Q: What does the study of a defect (r²SCAN, along one configuration coordinate) give for Ge on As's site in MgHgSi2As4 (space group I-4)?
A: The Huang–Rhys parameter S of the defect center is 8.7 and the acceptor emission bandwidth at RT is 0.26 eV.

Task: estimate the the study of a defect (r²SCAN, along one configuration coordinate) result for Ge<sub>As</sub> in monoclinic Be<sub>2</sub>Si<sub>2</sub>As<sub>3</sub>P (space group C2).
Answer: Huang–Rhys parameter S of the defect center 1.8 and acceptor emission bandwidth at RT 0.19 eV

Task: estimate the the study of a defect (r²SCAN, along one configuration coordinate) result for Si on P's site in Be2Sn2AsP3 (space group C2).
Answer: Huang–Rhys parameter S of the defect center 2.5 and acceptor emission bandwidth at RT 0.22 eV

Q: What does the study of a defect (r²SCAN+rVV10, along one configuration coordinate) give for N<sub>O</sub> in orthorhombic Sr<sub>2</sub>Al<sub>2</sub>O<sub>5</sub> (space group Ima2)?
A: The Huang–Rhys parameter S of the defect center is 20.4 and the acceptor emission bandwidth at RT is 0.73 eV.

Q: What does the study of a defect (r²SCAN, along one configuration coordinate) give for As<sub>Se</sub> in monoclinic Ag<sub>2</sub>Ga<sub>2</sub>Se<sub>3</sub>S (space group C2)?
A: The Huang–Rhys parameter S of the defect center is 6.6 and the acceptor emission bandwidth at RT is 0.21 eV.

Task: estimate the the study of a defect (r²SCAN, along one configuration coordinate) result for Cu<sub>Zn</sub> in hexagonal Zn<sub>2</sub>Mo<sub>3</sub>O<sub>8</sub> (space group P6<sub>3</sub>mc).
Answer: Huang–Rhys parameter S of the defect center 12.3 and acceptor emission bandwidth at RT 0.38 eV

Q: What does the study of a defect (r²SCAN+rVV10, along one configuration coordinate) give for K on Ba's site in Ba4GeSiS8 (space group Pmc21)?
A: The Huang–Rhys parameter S of the defect center is 20.9.

Task: estimate the the study of a defect (r²SCAN, along one configuration coordinate) result for Na on Sr's site in brownmillerite Sr2In2O5 (space group Ima2).
Answer: Huang–Rhys parameter S of the defect center 18.6 and acceptor emission bandwidth at RT 0.535 eV

Task: estimate the the study of a defect (r²SCAN, along one configuration coordinate) result for N on O's site in SrO2 (space group I4/mmm).
Answer: Huang–Rhys parameter S of the defect center 15.6 and acceptor emission bandwidth at RT 0.822 eV